formula & symmetry & system & theory & result \\
\hline
Sn3Ge5Si4 & Cm & In substituting for Sn (next to 3 Ge and 1 Sn), 1 in 9 & DFT (r2SCAN) & cell parameter a 15.29 angstrom; lattice constant b 4.077 angstrom; unit-cell parameter c 9.823 angstrom; mean distance between the dopant and its 4 nearest neighbours 2.616 angstrom; per-atom volume change ΔV/V$_{0}$ -0.239 % \\
Co$_{2}$HfSi$_{2}$ & I4/mmm & Pt incorporated on the Co sublattice, 1 in every 10 substituted & DFT (r2SCAN) & cell parameter a 3.717 angstrom; unit-cell parameter c 9.650 angstrom; mean distance between the dopant and its 4 nearest neighbours 2.346 angstrom; per-atom volume change ΔV/V$_{0}$ 2.024 % \\
ordered Hf$_{0.25}$Zr$_{0.5}$Ti$_{0.25}$O$_{2}$ & Imm2 & - & DFT (r2SCAN) & cell parameter a 6.772 angstrom; lattice constant b 6.774 angstrom; unit-cell parameter c 6.353 angstrom; ρ$_{calc}$ 6.117 g/cc; average nearest-neighbour interatomic distance 2.018 angstrom; minimum interatomic distance 1.965 angstrom \\
YbHg$_{2}$ & P6/mmm & - & DFT (r2SCAN) & cell parameter a 4.914 angstrom; unit-cell parameter c 3.474 angstrom; ρ$_{calc}$ 13.12 g/cc; average nearest-neighbour interatomic distance 3.001 angstrom; minimum interatomic distance 2.837 angstrom \\
La$_{2}$RhPt$_{3}$Si$_{4}$ & C222 & Sc incorporated on the La sublattice, 1 in every 6 substituted & DFT (PBEsol) & cell parameter a 5.891 angstrom; lattice constant b 5.924 angstrom; unit-cell parameter c 9.949 angstrom; mean distance between the dopant and its 16 nearest neighbours 3.189 angstrom; per-atom volume change ΔV/V$_{0}$ -1.667 % \\
MgCd$_{5}$S$_{2}$Se$_{4}$ & R3 & As incorporated on the Se sublattice (next to 3 Cd and 1 Mg), 1 in every 8 substituted & hybrid DFT (HSE06) & cell parameter a 7.400 angstrom; unit-cell parameter c 20.75 angstrom; mean distance between the dopant and its 4 nearest neighbours 2.642 angstrom; per-atom volume change ΔV/V$_{0}$ 0.081 % \\
Sr$_{7}$Ag$_{3}$ & P6$_{3}$mc & In incorporated on the Ag sublattice, 1 in every 12 substituted & DFT (r2SCAN) & cell parameter a 11.37 angstrom; unit-cell parameter c 7.338 angstrom; mean distance between the dopant and its 6 nearest neighbours 3.392 angstrom; per-atom volume change ΔV/V$_{0}$ 0.698 % \\
YZr$_{11}$ & P6/mmm & - & DFT (PBEsol) & cell parameter a 10.07 angstrom; unit-cell parameter c 3.135 angstrom \\